the reaction HCOOH* → HCO* + OH* on Ru(0001) precovered with 1.9 (EtCp) per nm², 1.59 nm² cell; harmonic transition-state theory on RPBE//rev-vdW-DF2; log10 k_fwd (s⁻¹) at 200 °C 6.7; log10 k_fwd (s⁻¹) at 300 °C 7.7; log10 k_fwd (s⁻¹) at 400 °C 8.4
the reaction C6H6* → cyclo[CCHCHCHCHCH]* + H* on Mo(111); harmonic transition-state theory on r2SCAN+rVV10//rev-vdW-DF2 (remark: the same calculation in rev-vdW-DF2 missed its lab check on barriers); log10 k_fwd (s⁻¹) at 200 °C 2.3; log10 k_fwd (s⁻¹) at 300 °C 4.3; log10 k_fwd (s⁻¹) at 400 °C 5.7; lg(k_rev/s⁻¹) at 300 °C, site-normalised, unit coverages 2.8; log10 of the reaction probability per gas-surface collision at 300 °C 0.0
loss of one H atom from adsorbed CCHO to the Ir(211) surface, leaving CCO* and H*; harmonic transition-state theory on r2SCAN+rVV10//rev-vdW-DF2 (remark: the same calculation in rev-vdW-DF2 missed its lab check on barriers); log10 k_fwd (s⁻¹) at 200 °C 7.0; log10 k_fwd (s⁻¹) at 300 °C 8.2; log10 k_fwd (s⁻¹) at 400 °C 9.1; lg(k_rev/s⁻¹) at 300 °C, site-normalised, unit coverages 4.4
formation of cyclo[CCH(O)CHCHCHCH2]* and H* from cyclo[CH(O)CHCH2CHCHCH]* on the Rh(211) facet; harmonic transition-state theory on rev-vdW-DF2 (remark: this method missed its lab check on barriers); log10 k_fwd (s⁻¹) at 200 °C 9.4; log10 k_fwd (s⁻¹) at 300 °C 10.0; log10 k_fwd (s⁻¹) at 400 °C 10.4; lg(k_rev/s⁻¹) at 300 °C, site-normalised, unit coverages 6.1
the reaction SiH3I* → SiH3* + I* on Si-terminated C54-TiSi2(111); harmonic transition-state theory on optB88-vdW//rev-vdW-DF2 (remark: the same calculation in rev-vdW-DF2 missed its lab check on barriers; a pose with a barely broken bond is lower; it probably has a faster way to split); log10 k_fwd (s⁻¹) at 200 °C 8.8; log10 k_fwd (s⁻¹) at 300 °C 9.4; log10 k_fwd (s⁻¹) at 400 °C 9.8
the reaction Cu(dmap)* + O* → Cu(CH3N(CH3)CH2C(CH3)O)* + OH* on Cu(111), dmap: 1-dimethylamino-2-propoxide; harmonic transition-state theory on r2SCAN+rVV10//rev-vdW-DF2 (remark: the same calculation in rev-vdW-DF2 missed its lab check on barriers); log10 k_fwd (s⁻¹ per site, unit coverages) at 200 °C 2.0; log10 k_fwd (s⁻¹ per site, unit coverages) at 300 °C 4.0; log10 k_fwd (s⁻¹ per site, unit coverages) at 400 °C 5.4; lg(k_rev/s⁻¹) at 300 °C, site-normalised, unit coverages 1.3